Computed values

CaPb<sub>3</sub>Se<sub>4</sub> (space group Pm-3m) was studied in r²SCAN (remark: doubtful: it includes the strain energy of another functional's geometry), where its energy of mixing from CaSe and PbSe in the Fm-3m structure equals 7.038 meV/atom.